DFT results

tetragonal Ta4N3 (I4/mmm, tetragonal), Zn incorporated on the Ta sublattice, vacancy-ordered rock-salt structure, lowest-energy inequivalent site
functional: optB86b-vdW on r2SCAN geometries
remark: not checked against measurements
defect formation energy of dissolved Zn, chemical potentials fixed by bulk Zn and bulk Ta: 1.85 eV

ZrHfO4 (Pc, monoclinic), Zn incorporated on the Hf sublattice, net magnetization 0 μB (q = 0), 1 μB (q = -1)
functional: r2SCAN
remark: one charge is never the lowest (negative U); this method missed its lab check
(0/−1) thermodynamic transition level above the valence band edge: 0.73 eV
(0/−1) thermodynamic transition level below the conduction band edge: 3.74 eV